{"formula": "ordered WSe₁.₅S₀.₅", "sg": "P6₃/mmc", "xc": "r²SCAN", "E_f [eV atom⁻¹]": -0.7}
{"formula": "K₃PO₄", "sg": "Pnma", "xc": "r²SCAN", "E_f [eV atom⁻¹]": -2.4, "expt.": "formation enthalpy -1950.2 kJ/mol (298.15 K)"}
{"formula": "PbMg₇Ga₈Se₁₂S₈", "sg": "P3m1", "xc": "HSE06+D3", "E_f [eV atom⁻¹]": -1.1}
{"formula": "Sc₁₆HfSi₁₅O₅₆", "sg": "R3̄m", "xc": "r²SCAN", "E_f [eV atom⁻¹]": -3.4}
{"formula": "RePt₄", "sg": "I4/m", "xc": "r²SCAN", "E_f [eV atom⁻¹]": -0.1}
{"formula": "Hf3Zr3Ni2", "sg": "Amm2", "xc": "r²SCAN", "E_f [eV atom⁻¹]": -0.2}
{"formula": "MgRhSn₂", "sg": "C2/m", "xc": "r²SCAN", "E_f [eV atom⁻¹]": -0.4}
{"formula": "Ca₂YAu₂O₄Cl", "sg": "P3̄m1", "xc": "r²SCAN", "E_f [eV atom⁻¹]": -2.4}
{"formula": "ScAl(BO₃)₂", "sg": "P2/c", "xc": "r²SCAN", "E_f [eV atom⁻¹]": -3.1}
{"formula": "GdGe₃₉SbSe₃₂S₇", "sg": "P1", "xc": "r²SCAN", "E_f [eV atom⁻¹]": -0.2}
{"formula": "Ac₂Pd₆Si", "sg": "R3̄m", "xc": "r²SCAN", "E_f [eV atom⁻¹]": -0.9}
{"formula": "Cr₂Ta₂S₇", "sg": "P3", "xc": "r²SCAN", "E_f [eV atom⁻¹]": -1.1}
{"formula": "Rh₂RuS₄", "sg": "C2/m", "xc": "r2SCAN+rVV10", "E_f [eV atom⁻¹]": -0.6}
{"formula": "BiInHf₂Ti₄O₁₆", "sg": "P2/c", "xc": "r2SCAN+rVV10", "E_f [eV atom⁻¹]": -3.0}
{"formula": "ordered Mg₀.₅Cd₀.₅As₂", "sg": "P222₁", "xc": "r²SCAN", "E_f [eV atom⁻¹]": -0.3}
{"formula": "Fe₃O₃(AsO₄)", "sg": "R3m", "xc": "r²SCAN", "E_f [eV atom⁻¹]": -1.5}
{"formula": "Sn₆Nb₅Se₁₆", "sg": "C2", "xc": "r2SCAN+rVV10", "E_f [eV atom⁻¹]": -0.8}
{"formula": "Nb₃AlC₂", "sg": "P6₃/mmc", "xc": "r²SCAN", "E_f [eV atom⁻¹]": -0.6}
{"formula": "Ac₃FeAl₂O₉", "sg": "P3̄m1", "xc": "HSE06", "E_f [eV atom⁻¹]": -3.2}
{"formula": "Ba₂Pt", "sg": "Pnma", "xc": "r2SCAN+rVV10", "E_f [eV atom⁻¹]": -0.6}
{"formula": "Ni₁₀CuZn₇TlTe₂", "sg": "I4mm", "xc": "r²SCAN", "E_f [eV atom⁻¹]": -0.2}
{"formula": "MgZr₃C₂N₂", "sg": "I4/mmm", "xc": "r²SCAN", "E_f [eV atom⁻¹]": -1.2}
{"formula": "Pb3Bi4Te6", "sg": "R-3m", "xc": "r2SCAN+rVV10", "E_f [eV atom⁻¹]": -0.3}
{"formula": "BaYSnP3", "sg": "Pnma", "xc": "r2SCAN+rVV10", "E_f [eV atom⁻¹]": -1.0}